Within rev-vdW-DF2, the reaction CH3CH2I* → CH2CH2I* + H* on Ir(111) precovered with 4.8 I per nm² (1.03 nm² cell) (remark: the layer rearranges into a higher form than its reference, and a lower one may exist) is found to have a stretched C-H bond length in the TS geometry (bond breaking) of 1.53 Å, an abs(ν_imag) at the TS, rigid slab of 759 cm-1, a net adsorbate charge at the transition state from Bader analysis of 0.21 e and a ZPE(TS) − ZPE(reactant state) of -0.14 eV.
the dissociation of adsorbed CH3CH2OH to adsorbed CH3CHOH and H on Rh(111) with 1.9 preadsorbed acetylacetonate ligands per nm² (1.57 nm² cell, acac: acetylacetonate) was studied in rev-vdW-DF2, where its stretched C-H bond length in the TS geometry (bond breaking) equals 1.51 Å, its abs(ν_imag) at the TS, rigid slab equals 903 cm-1, its net adsorbate charge at the transition state from Bader analysis equals 0.05 e and its ZPE(TS) − ZPE(reactant state) equals -0.18 eV.